{"formula": "BaNi(PO4)2", "sg": "No. 147", "case": "temperature: 300 K", "xc": "r2SCAN+U", "κL,a [W/mK]": 6.0, "b-axis lattice thermal conductivity [W/mK]": 6.0, "phonon thermal conductivity parallel to c [W/mK]": 2.5}
{"formula": "SmTiO3Cl", "sg": "No. 12", "case": "electrons as charge carriers", "xc": "r2SCAN+SOC", "remark": "The electrons are so heavy that they may hop rather than move in bands, which the calculation assumes", "Seebeck coefficient (1e+18 cm⁻³ doping, 300 K) [μV K⁻¹]": -734, "Seebeck coefficient (1e+19 cm⁻³ doping, 300 K) [μV K⁻¹]": -536, "Seebeck coefficient (1e+20 cm⁻³ doping, 300 K) [μV K⁻¹]": -338, "Seebeck coefficient (1e+21 cm⁻³ doping, 300 K) [μV K⁻¹]": -141}